Computed values

| compound | case | method | remark | thermodynamic threshold (T = 0 K) [eV] |
|---|---|---|---|---|
| gas-phase dissociative ionization e⁻ + TeH(OSiMe3) → TeH⁺ + OSiMe3 + 2 e⁻ | - | ωB97M-V//ωB97X-D3(BJ) | not checked against measurements | 11.65 |
| the gas-phase dissociative electron attachment e⁻ + MoOCl(OtBu) → MoOCl⁻ + OtBu | - | PBE0-D3(BJ)//ωB97X-D3(BJ) | not checked against measurements; a ground state's spin is unsure | 2.85 |
| the gas-phase dissociative electron attachment e⁻ + FeCpCl(CO)2 → FeCp(CO)2⁻ + Cl | - | ωB97M-V//ωB97X-D3(BJ) | not checked against measurements; far from the other functionals; the double hybrid and the other functionals disagree | 2.05 |
| reaction SnCl4(thf)(g) + e⁻ → SnCl4⁻(g) + THF(g) | thf: tetrahydrofuran | PBE0-D3(BJ)//ωB97X-D3(BJ) | not checked against measurements | -2.00 |
| reaction W(NO)(g) + e⁻ → W⁻(g) + NO(g) | - | r²SCAN-D4//ωB97X-D3(BJ) | not checked against measurements; a ground state's spin is unsure | 2.66 |
| gas-phase dissociative electron attachment e⁻ + NbMe → Nb + CH3⁻ | - | B2GP-PLYP-D3(BJ)//ωB97X-D3(BJ) | not checked against measurements | 2.60 |
| the gas-phase dissociative ionization e⁻ + GeMeI2 → GeMeI + I⁺ + 2 e⁻ | - | CCSD(T)//ωB97X-D3(BJ) | not checked against measurements | 11.66 |
| polar dissociation of an isolated B(CF3)2 molecule to B(CF3)⁻ and CF3⁺ by electron impact | - | ωB97M-V//ωB97X-D3(BJ) | not checked against measurements | 11.14 |
| gas-phase ion-pair formation e⁻ + SbH2(SiMe3) → SbH2⁻ + SiMe3⁺ + e⁻ | - | CCSD(T)//ωB97X-D3(BJ) | not checked against measurements | 7.50 |
| dissociative ionization of gaseous GaF2(OH) into GaF(OH) + F⁺ + 2 e⁻ by electron impact | - | B2GP-PLYP-D3(BJ)//ωB97X-D3(BJ) | not checked against measurements | 22.61 |
| electron-attachment-induced fragmentation of vapor-phase TeOCl2 into TeCl2⁻ and neutral O | - | ωB97M-V//ωB97X-D3(BJ) | not checked against measurements | 0.86 |
| electron-attachment-induced fragmentation of vapor-phase ZrCl3Br into ZrCl2Br⁻ and neutral Cl | - | B2GP-PLYP-D3(BJ)//ωB97X-D3(BJ) | not checked against measurements; a ground state's spin is unsure | 3.61 |
| gas-phase ion-pair formation e⁻ + SnH2(NCMe) → SnH(NCMe)⁺ + H⁻ + e⁻ | NCMe: acetonitrile | PBE0-D3(BJ)//ωB97X-D3(BJ) | not checked against measurements | 7.89 |
| the gas-phase dissociative electron attachment e⁻ + 2-C4F6 → CF3CCCF2 + F⁻ | parent molecule: hexafluoro-2-butyne | B2GP-PLYP-D3(BJ)//ωB97X-D3(BJ) | not checked against measurements | 1.53 |
| the gas-phase dissociative electron attachment e⁻ + LaMe2 → LaMe⁻ + CH3 | - | B2GP-PLYP-D3(BJ)//ωB97X-D3(BJ) | not checked against measurements; spin-contaminated | 1.97 |
| OH⁻ formation from TiCl2(OH)2 by gas-phase DEA with loss of neutral TiCl2(OH) | - | ωB97M-V//ωB97X-D3(BJ) | not checked against measurements | 2.50 |